Computed values

Ag8TiZr (C2/m) by LDA (VWN) (remark: doubtful: it includes the strain energy of another functional's geometry) -> E_mix (ref. ZrAg4 and TiAg4, both Immm) 1.442 meV per atom